Simulation summary

* SrMgPd2Zn (space group I-4m2): r²SCAN bulk modulus K 69 GPa